HSE06 hybrid DFT run on GaN (gallium nitride), V_Ga–H_i center, charge 0, spin 1, about Cs symmetry, nucleus: Ga with 4 N at 1.93 to 1.94 Å, 1.94 Å from the atom with the most spin, mean of 2 alike (remark: the isotropic part lacks core polarization) finished: gallium-69 hyperfine parameter along the principal axis of weakest coupling = -44.3 MHz, ⁶⁹Ga A-tensor eigenvalue of intermediate magnitude = -49.2 MHz, gallium-69 hyperfine parameter along the principal axis of strongest coupling = -50.5 MHz